Compound  System  Functional  Remark  Result
m-hafnium(IV) oxide  (La_Hf–Cu_i) defect complex, charge +1, spin 1/2, about C1 symmetry, nucleus: O with 1 Cu at 1.91 Å, 2 Hf at 2.14 to 2.15 Å and 1 La at 2.42 Å, 1.91 Å from the atom with the most spin  r2SCAN on HSE06 geometries  the sign means little, as η is near 1  nuclear quadrupole coupling constant of ¹⁷O 4.36 MHz
monoclinic zirconium(IV) oxide  (Ga_Zr–F_i) defect complex, charge -1, spin 1/2, about C1 symmetry, nucleus: O with 1 O at 2.07 Å and 3 Zr at 2.09 to 2.17 Å, 2.07 Å from the atom with the most spin  r2SCAN on HSE06 geometries  this charge is never the stable one  nuclear quadrupole coupling constant of ¹⁷O -3.91 MHz; spin-up minus spin-down electron count in the atom's Voronoi cell 0.353 electrons